compound, symmetry, system, functional, mean bond length at the P site for 2-fold coordination [Å], mean bond length at the As site for 2-fold coordination [Å]
monoclinic Sb₂As₅P₅, "Pm, #6", 1 + 1 superlattice, PBEsol, 2.372, 2.480